DFT results

1. CaAu2Ga (Pnma), neutral Ga vacancy: r2SCAN meta-GGA total magnetic moment difference (cell with one vacancy minus perfect cell) 0.00 μ_B
2. KPd2Sb (Pnma), (101) surface, slab: large: r2SCAN meta-GGA Ead of H using r²SCAN -0.76 eV, energy of adsorption of CO (r²SCAN meta-GGA) -2.08 eV, E_ads(H) − E_ads(CO) (r²SCAN) 1.32 eV